Relaxed structures from a DFT study of C on As's site at the Al core of the 30° Shockley partial in AlAs (F-43m)

They can include metastable forms and reference structures, such as a clean host or a free molecule. Learned potentials proposed many of the starting structures, and made any amorphous part.

The defect in the dipole's cell (Al288As287C, charge -1), relaxed in r2SCAN:
576
Lattice="21.4726 -19.6914 0.9582 20.3661 19.6914 -0.876 0 0 16.0645" pbc="T T T"
As 12.513 9.416 -0.378
Al 14.848 10.23 -0.257
Al 28.788 10.265 -0.309
As 17.216 6.14 -0.206
As 24.201 6.142 -0.169
Al 19.54 6.953 -0.172
Al 26.512 6.969 -0.22
As 19.52 9.414 -0.188
As 26.48 9.423 -0.231
Al 21.843 10.235 -0.181
As 14.873 12.7 -0.235
Al 17.21 13.513 -0.158
Al 24.175 13.521 -0.175
As 21.962 2.862 -0.088
Al 17.273 3.677 -0.137
Al 24.27 3.687 -0.11
As 21.852 12.694 -0.148
As 17.265 15.976 -0.071
As 24.215 15.979 -0.098
Al 15.087 0.402 0.037
Al 22.089 0.407 0.038
Al 31.317 3.691 -0.038
Al 19.606 16.806 -0.043
As 12.785 -0.419 0.101
Al 26.927 -2.857 0.236
Al 12.938 -2.867 0.265
As 29.342 -6.951 0.384
As 31.678 -3.592 0.37
Al 10.696 -6.106 0.469
Al 31.666 -6.091 0.478
As 10.636 -3.647 0.476
As 8.406 -6.982 0.599
Al 6.176 -2.882 0.721
Al 34.009 -2.805 0.787
As 6.353 -0.422 0.859
Al 4.057 0.413 0.945
As 41.232 -0.422 1.076
As 34.2 -0.311 1.123
Al 38.947 0.425 1.126
As 4.245 2.875 1.201
Al 6.608 3.672 1.272
As 6.656 6.144 1.368
Al 34.181 3.674 1.474
As 34.547 6.13 1.496
Al 9.004 6.922 1.546
Al 32.264 1.111 1.553
C 32.275 3.044 1.607
Al 11.345 10.256 1.608
As 11.403 2.792 1.664
As 13.698 6.121 1.708
Al 29.986 7.011 1.657
As 29.949 9.454 1.679
Al 13.729 3.646 1.784
Al 27.725 3.697 1.828
As 20.713 6.138 1.844
As 27.68 6.156 1.775
Al 16.027 6.945 1.788
Al 23.029 6.957 1.835
As 16.02 9.413 1.762
As 23.001 9.414 1.824
Al 18.35 10.228 1.817
Al 25.318 10.237 1.786
As 18.368 12.692 1.849
As 25.314 12.69 1.823
As 18.465 2.864 1.889
As 25.431 2.865 1.905
Al 20.779 3.68 1.905
Al 20.697 13.514 1.869
Al 23.08 16.813 1.932
As 16.303 -0.416 2.044
Al 18.601 0.407 2.027
Al 25.583 0.414 2.03
As 20.748 15.975 1.952
As 23.282 -0.419 2.05
As 30.313 -0.289 2.053
Al 11.592 0.349 2.132
As 18.737 -16.808 2.198
Al 21.063 -15.983 2.165
As 21.14 -13.522 2.243
Al 21.139 -6.152 2.248
As 21.09 -3.693 2.178
Al 16.418 -2.87 2.188
Al 23.405 -2.875 2.187
Al 16.49 -12.725 2.295
Al 23.469 -12.703 2.254
As 16.518 -10.262 2.322
As 23.498 -10.237 2.281
Al 18.833 -9.433 2.279
Al 25.83 -9.423 2.326
As 18.823 -6.973 2.26
As 25.835 -6.95 2.299
Al 14.175 -6.147 2.329
As 14.121 -3.697 2.265
As 28.156 -3.635 2.282
Al 30.492 -2.779 2.331
Al 11.891 -9.411 2.436
As 11.867 -6.963 2.447
Al 28.166 -6.119 2.369
As 30.496 -10.281 2.466
As 32.836 -6.946 2.515
Al 7.261 -6.175 2.632
Al 9.563 -2.847 2.596
Al 35.174 -6.145 2.711
As 7.273 -3.733 2.712
As 35.212 -3.663 2.785
Al 37.576 -2.878 2.895
As 2.863 -0.412 2.943
Al 7.488 0.4 2.928
Al 0.566 0.417 3.008
As 37.732 -0.413 3.099
Al 35.463 0.483 3.145
As 9.646 -0.526 3.238
As 7.765 2.853 3.295
Al 31.307 3.675 3.267
As 35.575 2.924 3.374
Al 33.428 7.004 3.498
Al 10.152 3.57 3.602
As 10.171 6.068 3.587
As 31.149 6.128 3.608
As 12.51 9.411 3.639
Al 12.5 6.924 3.691
Al 28.788 10.244 3.702
As 14.956 2.844 3.824
As 28.972 2.927 3.795
As 17.215 6.136 3.81
As 24.198 6.141 3.842
Al 19.539 6.951 3.845
Al 26.507 6.966 3.779
As 19.517 9.411 3.827
As 26.476 9.417 3.783
Al 14.841 10.235 3.755
Al 21.84 10.23 3.836
As 14.862 12.713 3.774
Al 24.168 13.515 3.845
As 21.958 2.86 3.924
Al 17.273 3.675 3.879
Al 24.261 3.686 3.901
As 21.847 12.689 3.87
Al 17.202 13.514 3.855
As 17.251 15.979 3.94
As 24.202 15.973 3.926
As 19.798 -0.416 4.039
Al 22.095 0.405 4.035
Al 29.013 0.496 3.99
Al 19.592 16.809 3.968
As 12.897 -0.443 4.136
As 26.749 -0.41 4.065
Al 15.17 0.389 4.068
As 22.21 -16.811 4.163
Al 17.551 -15.975 4.192
Al 24.554 -15.993 4.174
As 17.607 -3.695 4.193
As 24.598 -3.688 4.215
Al 19.91 -2.872 4.17
As 17.656 -13.522 4.289
As 24.624 -13.528 4.261
Al 19.978 -12.704 4.254
Al 26.964 -12.722 4.329
As 20.001 -10.243 4.284
As 26.993 -10.249 4.348
Al 15.371 -9.427 4.335
Al 22.324 -9.426 4.284
As 15.352 -6.977 4.32
As 22.316 -6.964 4.263
Al 17.658 -6.15 4.265
Al 24.64 -6.151 4.291
Al 12.979 -2.893 4.296
Al 26.919 -2.864 4.255
As 13.062 -10.246 4.415
As 29.34 -6.953 4.403
As 31.691 -3.608 4.408
Al 29.329 -9.439 4.451
Al 10.734 -6.208 4.507
Al 31.667 -6.107 4.496
As 10.71 -3.78 4.543
As 8.413 -7.005 4.618
Al 6.156 -2.88 4.746
Al 34.05 -2.883 4.815
As 6.27 -0.415 4.914
Al 3.996 0.418 4.991
As 34.299 -0.422 5.143
As 41.194 -0.414 5.07
Al 38.895 0.425 5.131
As 4.23 2.878 5.228
Al 6.592 3.676 5.296
As 6.649 6.144 5.393
As 32.234 3.051 5.54
Al 34.571 3.758 5.464
As 34.579 6.202 5.506
Al 32.247 0.681 5.649
Al 8.999 6.918 5.562
Al 29.982 6.953 5.635
Al 11.342 10.25 5.624
As 11.386 2.757 5.675
As 13.691 6.102 5.722
As 29.958 9.404 5.673
Al 13.726 3.622 5.796
Al 27.752 3.709 5.803
As 27.67 6.153 5.781
Al 16.021 6.936 5.801
As 16.013 9.407 5.773
As 22.998 9.407 5.841
Al 18.345 10.222 5.831
Al 25.314 10.221 5.803
As 25.303 12.672 5.839
As 18.476 2.863 5.903
As 25.45 2.868 5.901
Al 20.788 3.68 5.923
As 20.717 6.137 5.859
Al 23.033 6.952 5.851
As 18.36 12.686 5.86
Al 20.688 13.509 5.883
Al 23.056 16.808 5.948
Al 18.656 0.409 6.045
Al 25.548 0.415 6.043
As 20.731 15.97 5.962
As 16.381 -0.428 6.062
As 23.257 -0.42 6.061
As 30.167 -0.411 6.057
Al 11.601 0.311 6.107
As 18.696 -16.807 6.192
Al 21.037 -15.987 6.171
As 21.088 -3.69 6.192
Al 16.455 -2.883 6.204
Al 23.401 -2.875 6.202
As 21.127 -13.526 6.256
Al 16.523 -12.685 6.313
Al 23.459 -12.71 6.269
As 16.531 -10.234 6.339
As 23.487 -10.246 6.297
Al 18.844 -9.42 6.295
Al 25.818 -9.438 6.347
As 18.826 -6.964 6.276
As 25.816 -6.97 6.317
Al 14.199 -6.181 6.343
Al 21.141 -6.148 6.263
As 14.168 -3.731 6.279
As 28.112 -3.682 6.303
Al 11.911 -9.487 6.448
Al 28.144 -6.153 6.391
Al 30.445 -2.864 6.368
As 30.492 -10.286 6.483
As 11.913 -7.06 6.461
As 32.833 -6.954 6.536
Al 7.252 -6.21 6.645
Al 9.564 -3.027 6.606
Al 35.173 -6.159 6.742
As 7.241 -3.769 6.729
As 35.214 -3.686 6.839
Al 37.572 -2.884 6.918
As 2.802 -0.417 6.964
Al 0.521 0.421 7.012
Al 7.345 0.401 6.993
As 37.715 -0.418 7.126
As 9.536 -0.628 7.224
Al 35.431 0.454 7.251
As 7.767 2.835 7.314
As 35.639 2.901 7.467
Al 33.442 6.99 7.549
Al 10.166 3.565 7.621
As 10.169 6.061 7.601
Al 31.1 3.782 7.651
As 31.118 6.213 7.66
Al 12.501 6.921 7.704
As 12.508 9.405 7.655
Al 28.794 10.213 7.704
As 14.97 2.847 7.834
As 28.848 2.886 7.841
As 17.219 6.139 7.824
Al 26.512 6.953 7.806
As 19.516 9.411 7.844
As 26.479 9.403 7.798
Al 14.842 10.223 7.772
As 14.867 12.693 7.793
As 21.974 2.86 7.939
Al 17.287 3.678 7.891
Al 24.283 3.681 7.916
As 24.203 6.134 7.859
Al 19.543 6.951 7.861
Al 21.839 10.227 7.853
As 21.839 12.686 7.885
Al 17.202 13.506 7.871
Al 24.16 13.507 7.86
As 24.18 15.963 7.938
Al 15.218 0.395 8.045
Al 28.961 0.446 8.026
As 17.255 15.968 7.955
Al 19.589 16.803 7.984
As 12.965 -0.466 8.065
As 19.809 -0.415 8.075
As 26.691 -0.423 8.068
Al 22.103 0.405 8.066
As 22.189 -16.809 8.172
Al 17.592 -15.978 8.239
Al 24.535 -15.989 8.193
As 17.619 -3.696 8.222
As 24.578 -3.698 8.234
Al 19.92 -2.872 8.193
As 17.659 -13.52 8.311
As 24.615 -13.526 8.279
Al 19.979 -12.702 8.274
As 19.999 -10.242 8.303
Al 22.321 -9.428 8.302
As 22.307 -6.968 8.281
Al 17.665 -6.151 8.289
Al 24.63 -6.159 8.31
Al 13.016 -2.922 8.289
Al 26.896 -2.875 8.277
Al 26.959 -12.732 8.356
As 26.99 -10.259 8.369
Al 15.375 -9.429 8.362
As 15.361 -6.98 8.351
As 29.336 -6.964 8.422
As 31.688 -3.618 8.432
As 13.07 -10.263 8.452
Al 29.325 -9.446 8.47
Al 10.759 -6.311 8.491
Al 31.664 -6.109 8.516
As 10.782 -3.906 8.499
As 8.417 -7.035 8.623
Al 6.127 -2.89 8.762
Al 34.041 -2.822 8.849
As 6.171 -0.426 8.966
Al 3.921 0.426 9.01
As 41.199 -0.423 9.084
Al 38.918 0.419 9.137
As 34.174 -0.366 9.208
As 4.218 2.879 9.244
Al 6.601 3.642 9.33
As 6.65 6.119 9.415
Al 34.531 3.763 9.515
As 34.584 6.205 9.552
Al 8.998 6.91 9.581
Al 11.341 10.248 9.641
As 11.44 2.798 9.687
As 32.221 3.036 9.666
As 13.706 6.129 9.736
Al 29.964 7 9.699
As 29.952 9.439 9.709
As 9.599 -0.636 9.807
Al 13.761 3.66 9.808
As 27.671 6.145 9.813
Al 16.035 6.949 9.818
As 16.019 9.415 9.794
Al 18.349 10.227 9.849
Al 25.323 10.224 9.818
As 25.313 12.677 9.849
As 18.483 2.866 9.921
As 25.434 2.86 9.943
Al 20.8 3.679 9.941
Al 27.73 3.693 9.886
As 20.722 6.137 9.876
Al 23.039 6.95 9.87
As 23.005 9.407 9.856
As 18.36 12.69 9.881
Al 20.686 13.51 9.902
As 30.081 -0.432 10.011
Al 11.803 0.366 10.037
As 20.724 15.969 9.983
Al 23.047 16.805 9.965
As 16.355 -0.418 10.087
As 23.258 -0.422 10.096
Al 18.642 0.41 10.07
Al 25.553 0.406 10.081
As 18.727 -16.813 10.229
Al 21.05 -15.984 10.198
As 21.084 -3.691 10.219
Al 16.455 -2.875 10.224
Al 23.396 -2.877 10.226
As 21.129 -13.524 10.275
Al 16.527 -12.683 10.339
Al 23.457 -12.708 10.289
As 23.485 -10.246 10.315
Al 18.845 -9.418 10.318
As 18.826 -6.962 10.303
As 25.808 -6.977 10.334
Al 21.139 -6.149 10.285
As 14.167 -3.719 10.304
As 28.093 -3.698 10.317
As 16.532 -10.232 10.366
Al 25.815 -9.442 10.364
Al 14.197 -6.17 10.364
Al 28.134 -6.161 10.406
Al 30.41 -2.843 10.362
Al 32.203 0.695 10.354
As 30.491 -10.294 10.499
Al 11.914 -9.477 10.484
As 11.912 -7.048 10.499
Al 9.597 -3.026 10.452
As 32.835 -6.957 10.552
Al 7.265 -6.205 10.653
As 7.268 -3.756 10.724
Al 35.177 -6.164 10.751
As 35.231 -3.697 10.834
Al 37.587 -2.886 10.932
Al 7.545 0.33 10.929
As 2.764 -0.422 10.987
Al 0.496 0.424 11.04
As 37.79 -0.43 11.134
Al 35.5 0.388 11.211
As 7.825 2.786 11.324
As 35.645 2.859 11.476
Al 10.197 3.567 11.643
As 10.18 6.064 11.615
Al 33.437 7.015 11.587
As 31.115 6.248 11.707
Al 12.507 6.93 11.722
As 12.512 9.413 11.672
Al 28.796 10.234 11.743
Al 31.157 3.818 11.77
As 17.222 6.141 11.84
Al 26.516 6.961 11.831
As 26.483 9.413 11.819
Al 14.845 10.233 11.792
As 14.865 12.705 11.816
As 14.967 2.859 11.853
As 28.902 2.862 11.882
Al 17.286 3.679 11.907
As 24.206 6.136 11.882
Al 19.545 6.952 11.876
As 19.521 9.413 11.859
Al 21.844 10.23 11.867
As 21.847 12.689 11.898
Al 17.203 13.512 11.893
Al 24.168 13.514 11.87
As 24.199 15.97 11.942
As 21.974 2.862 11.968
Al 24.286 3.68 11.956
As 17.253 15.974 11.983
Al 19.591 16.808 12.009
As 12.882 -0.436 12.115
As 19.795 -0.411 12.104
As 26.707 -0.423 12.111
Al 15.159 0.402 12.064
Al 22.097 0.406 12.095
Al 29.003 0.393 12.059
As 22.189 -16.808 12.201
Al 24.536 -15.988 12.216
As 17.607 -3.686 12.249
Al 19.912 -2.868 12.217
Al 17.583 -15.989 12.259
As 17.663 -13.527 12.33
As 24.616 -13.524 12.296
Al 19.979 -12.705 12.294
As 20.001 -10.244 12.322
Al 22.321 -9.429 12.321
As 22.309 -6.968 12.301
Al 24.631 -6.158 12.328
Al 17.66 -6.142 12.311
As 24.578 -3.699 12.253
Al 12.983 -2.893 12.294
Al 26.894 -2.873 12.292
Al 26.962 -12.733 12.37
As 26.993 -10.258 12.383
Al 15.374 -9.413 12.386
As 15.352 -6.962 12.378
As 29.342 -6.959 12.434
As 31.7 -3.593 12.425
As 13.066 -10.235 12.492
Al 29.328 -9.442 12.484
Al 10.737 -6.208 12.494
Al 31.668 -6.089 12.524
As 10.718 -3.776 12.482
As 8.419 -7.012 12.645
Al 6.151 -2.875 12.766
Al 34.078 -2.852 12.845
As 6.229 -0.413 12.895
Al 3.964 0.419 12.98
Al 32.29 0.709 12.961
As 41.207 -0.419 13.131
Al 38.919 0.421 13.179
As 4.24 2.875 13.248
As 34.415 -0.442 13.252
Al 6.625 3.629 13.326
As 6.66 6.113 13.418
Al 34.554 3.751 13.52
As 34.592 6.201 13.567
Al 9.004 6.914 13.592
As 11.436 2.806 13.714
As 29.954 9.439 13.748
Al 11.342 10.257 13.656
As 9.457 -0.554 13.774
As 32.269 3.012 13.798
Al 13.75 3.663 13.829
As 13.707 6.132 13.754
As 27.678 6.152 13.835
Al 16.035 6.951 13.834
Al 29.98 6.987 13.755
As 16.023 9.417 13.809
Al 25.319 10.233 13.835
As 18.468 2.865 13.94
Al 27.784 3.699 13.903
As 20.717 6.137 13.893
Al 23.034 6.955 13.886
As 23.003 9.412 13.872
Al 18.353 10.23 13.865
As 18.37 12.693 13.897
As 25.312 12.685 13.865
Al 20.698 13.515 13.916
As 25.472 2.869 13.973
Al 20.783 3.679 13.957
As 20.747 15.975 13.998
Al 23.078 16.811 13.977
As 16.297 -0.409 14.113
As 23.273 -0.415 14.12
As 30.3 -0.349 14.062
Al 11.637 0.353 14.088
Al 18.601 0.409 14.09
Al 25.572 0.414 14.107
Al 21.036 -15.986 14.224
As 21.089 -3.687 14.237
Al 16.422 -2.865 14.244
Al 23.403 -2.872 14.244
As 18.703 -16.81 14.266
As 21.131 -13.525 14.295
Al 23.46 -12.707 14.307
As 23.491 -10.243 14.332
Al 18.847 -9.415 14.334
As 18.828 -6.959 14.318
As 25.822 -6.964 14.347
Al 21.142 -6.145 14.302
As 14.124 -3.689 14.326
As 28.125 -3.671 14.323
Al 16.526 -12.681 14.352
As 16.536 -10.228 14.381
Al 25.821 -9.432 14.377
Al 14.175 -6.142 14.385
Al 28.15 -6.14 14.415
Al 30.442 -2.789 14.354
As 30.494 -10.288 14.514
Al 11.892 -9.413 14.506
As 11.868 -6.963 14.523
Al 9.546 -2.856 14.469
As 32.834 -6.945 14.566
Al 7.259 -6.181 14.667
As 7.267 -3.743 14.735
Al 35.175 -6.155 14.781
As 35.219 -3.684 14.877
Al 7.543 0.369 14.903
Al 37.577 -2.876 14.958
As 2.846 -0.416 15.003
Al 0.557 0.419 15.063
As 37.776 -0.418 15.186
Al 35.513 0.481 15.249
As 7.805 2.819 15.35
As 35.589 2.917 15.556
As 10.178 6.076 15.634
Al 33.425 7.018 15.594
Al 10.18 3.582 15.652
As 31.145 6.15 15.737
Al 12.507 6.931 15.739
As 14.952 2.859 15.874
As 28.967 2.917 15.928
Al 29.081 0.477 16.037
As 19.786 -0.413 16.106
As 26.791 -0.404 16.117
As 22.21 -16.81 16.209
Al 24.555 -15.992 16.22
Al 19.904 -2.869 16.228
Al 17.55 -15.979 16.299
As 17.663 -13.523 16.345
As 24.626 -13.527 16.31
Al 19.98 -12.703 16.311
As 20.005 -10.242 16.337
Al 22.327 -9.423 16.336
As 22.32 -6.962 16.315
Al 17.653 -6.144 16.322
Al 24.644 -6.146 16.341
As 17.598 -3.688 16.255
As 24.604 -3.684 16.267
Al 26.969 -12.728 16.372
As 26.996 -10.252 16.393
Al 15.368 -9.415 16.395
As 15.345 -6.963 16.383
As 13.058 -10.227 16.487
Al 29.33 -9.437 16.499
